First-principles data

With r²SCAN+rVV10, we obtain for monolayer H-terminated Si(110) (one H per top Si atom) after adsorbing 3.2 HF molecules per nm² (1.25 nm² supercell) (remark: a rebuilt layer, which a real surface needn't reach) a ⟨q_Bader⟩, added F, CN_Si = 1 of -0.87 e and a mean length of the F-Si bonds formed by added F with Si coordination number 1 of 1.590 Å.